First-principles data

At the r²SCAN level, monoclinic Al2Lu4O9 shows a hole eff. mass (19° from a) of 6.3 mₑ, a valence-band hole effective mass at an angle of 19° to the reciprocal axis c* of 14 mₑ and a hole effective mass along [010] of 21 mₑ.

At the r2SCAN+rVV10 level, CmAt2 (R3m) shows an effective mass of holes in the a–b plane of 0.66 mₑ and a m*h,∥c of 0.74 mₑ.

At the r2SCAN+rVV10 level, C12H8Cl2CoN4S2 (P-1) shows a [1−10] hole mass of 1.2 mₑ.

At the r²SCAN level, PaGeO4Br (C2/m) shows a m*h,∥c of 0.36 mₑ.

According to r²SCAN, AgLaCa2S4 (P2/m) has a m*h (2° off [101]) of 0.85 mₑ, a hole effective mass along [010] of 1.3 mₑ and a [10−1] hole mass of 7.7 mₑ.

According to r²SCAN, CuYTeS (R-3m) has an effective mass of holes in the a–b plane of 0.51 mₑ and a m*h,∥c of 8.0 mₑ.

At the r²SCAN level, Ag2Cr2PS6 (C2/m) shows a hole effective mass along [010] of 0.78 mₑ, an a-axis hole effective mass of 1.4 mₑ and a m*h,∥c of 41 mₑ.

According to r2SCAN+rVV10, PbSe2 (C2/m) has a hole eff. mass (6° from a) of 0.60 mₑ, a hole effective mass along [010] of 0.77 mₑ and a valence-band hole effective mass at an angle of 6° to the reciprocal axis c* of 3.0 mₑ.

According to r2SCAN+U, InFeLiF6 (P42nm) has a m*h,∥c of 37 mₑ.

According to r²SCAN, V2AlLaO8 (P-3m1) has an effective mass of holes in the a–b plane of 1.4 mₑ.

According to r2SCAN+rVV10, C15H10N2O2S (Cc) has a valence-band hole effective mass at an angle of 6° to the reciprocal axis c* of 14 mₑ and a hole effective mass along [010] of 27 mₑ.

According to r2SCAN+rVV10, ordered Rb0.5Li0.5PbBr3 (R3) has an effective mass of holes in the a–b plane of 0.72 mₑ and a m*h,∥c of 0.64 mₑ.

According to r2SCAN+rVV10, NpBa2Cs3Se6 (C2/m) has an a-axis hole effective mass of 2.4 mₑ.

At the r2SCAN+rVV10 level, PdKCl3 (C2/m) shows a m*h,∥c of 4.1 mₑ and a hole effective mass along [010] of 11 mₑ.

According to r²SCAN, BaSbO2F (Cmcm) has a m*h,∥c of 2.0 mₑ, an a-axis hole effective mass of 9.7 mₑ and a hole effective mass along [010] of 34 mₑ.

At the r2SCAN+rVV10 level, RbOsCl2F6 (Pmmn) shows an a-axis hole effective mass of 15 mₑ, a hole effective mass along [010] of 26 mₑ and a m*h,∥c of 45 mₑ.

According to r²SCAN, Zn2GaSbO6 (R3) has an effective mass of holes in the a–b plane of 2.8 mₑ and a m*h,∥c of 5.4 mₑ.

According to r²SCAN, langasite-type Zn3La3SbSi2O14 has an effective mass of holes in the a–b plane of 8.0 mₑ and a m*h,∥c of 2.6 mₑ.

According to r²SCAN, ordered Hg0.5Zn0.5CrO4 (P-3m1) has an effective mass of holes in the a–b plane of 2.9 mₑ and a m*h,∥c of 1.6 mₑ.

At the r²SCAN level, RbCO (I4/mmm) shows an effective mass of holes in the a–b plane of 2.9 mₑ and a m*h,∥c of 4.8 mₑ.

At the r2SCAN+rVV10 level, HgAg2Br3Cl (Cm) shows a m*h (12° off [10−1]) of 1.0 mₑ, a hole effective mass along [010] of 2.2 mₑ and a m*h (29° off [101]) of 2.9 mₑ.

According to r²SCAN, Be3TbP3 (R-3) has an effective mass of holes in the a–b plane of 0.29 mₑ and a m*h,∥c of 0.52 mₑ.

At the r²SCAN level, PuRhCdO6 (P-31c) shows an effective mass of holes in the a–b plane of 2.7 mₑ and a m*h,∥c of 3.6 mₑ.

According to r2SCAN+rVV10, C8H3Cl2FN2 (P21/c) has an a-axis hole effective mass of 1.1 mₑ and a hole effective mass along [010] of 12 mₑ.

At the r²SCAN level, IrCaBa3O6 (R-3c) shows an effective mass of holes in the a–b plane of 5.5 mₑ and a m*h,∥c of 2.3 mₑ.

At the r²SCAN level, Cd2(AsO4)F (C2/c) shows a hole effective mass along [010] of 2.0 mₑ, an effective hole mass along a direction tilted 2° from the c axis of 3.1 mₑ and a hole effective mass at 2 degrees from the direction perpendicular to the bc plane of 11 mₑ.

According to r²SCAN, SrBiCuOSe2 (P21/m) has a hole effective mass along [010] of 0.77 mₑ, a hole eff. mass (3° from a) of 3.7 mₑ and a valence-band hole effective mass at an angle of 3° to the reciprocal axis c* of 14 mₑ.

At the r²SCAN level, Pu2O2CN2 (P-3m1) shows an effective mass of holes in the a–b plane of 13 mₑ.

At the r2SCAN+rVV10 level, C12H22B12Cl12N4 (P-1) shows a m*h (23° off [11−1]) of 4.7 mₑ, a m*h (8° off [011]) of 7.4 mₑ and a m*h (19° off [101]) of 10 mₑ.

At the r²SCAN level, CsInS2O8 (P-3) shows an effective mass of holes in the a–b plane of 6.0 mₑ and a m*h,∥c of 3.4 mₑ.

According to r2SCAN+rVV10, PaLa2K2S6 (C2/m) has a hole eff. mass (5° from a) of 28 mₑ and a hole effective mass along [010] of 45 mₑ.

At the r²SCAN level, Tm2S3 (P21/m) shows a [10−1] hole mass of 0.34 mₑ, a hole effective mass along [010] of 2.0 mₑ and a m*h (2° off [101]) of 2.3 mₑ.